Simulation summary

Q: What does r²SCAN+rVV10 give for a surface Ru atom (bonded to 9 Ru, and to O and C of the adsorbate; level with the adsorbate-free surface's top heavy atom; one of 2 alike) beside intact adsorbed Co(CO)3(NO) on bare Ru(0001) (coverage 0.99 per nm²) (remark: partly dissociated, with a bond stretched by over 18%)?
A: The lower end of the Ru–Ru bond-length range is 2.57 Å, the max. Ru-Ru bond distance is 2.74 Å, the Ru–O(ads) bond length is 2.30 Å and the Ru–C(ads) bond length is 2.43 Å.